Simulation summary

Task: estimate the r2SCAN (VASP, relaxed, force limit: 0.025) result for the model E interface between Si(111) and SiO2 with sulfur moving along a 151° Si–O–Si linkage (Si³⁺–O–Si⁴⁺, across bridge 45).
Answer: ΔE of the hop 0.580 eV

Q: What does HSE06 (CP2K, on a learned potential's structure, auxiliary basis: admm-tz2p) give for Si hopping along Si³⁺-O-Si⁴⁺ at a Si(110)/SiO2 interface, model C (across 13: Si-O-Si 136°) at +3.2% strain?
A: The ΔE of the hop is 0.03 eV.

Task: estimate the HSE06 (CP2K, on a learned potential's structure) result for the jump of phosphorus along O–Si(IV)–O around site 128 in model D of amorphous SiO2 (∠Si–O–Si = 150° and 133°).
Answer: ΔE of the hop -2.95 eV